Computed values

Calculations on a 2D form of VWS₄ (space group Pmma, #51) (2 ML) with optB88-vdW yield a mean density of states in a window of roughly ±0.2 eV centred on E_F of 0.493 states/eV per atom. With vdW-DF3-opt1, we obtain for a (11-20) film of AuBi2As (about 10 Å thick (on the ordered crystal's own axes)) (remark: doubtful) a mean density of states in a window of roughly ±0.2 eV centred on E_F of 0.441 states/eV per atom. Calculations on AgCaGe₂ (space group P2₁/m, #11) with HSE06 yield a mean density of states in a window of roughly ±0.2 eV centred on E_F of 0.209 states/eV per atom. Calculations on the (110) surface plane of CuPt₅ (space group C2/m, #12) (8.0 Å thick) with HSE06 yield a mean density of states in a window of roughly ±0.2 eV centred on E_F of 0.740 states/eV per atom.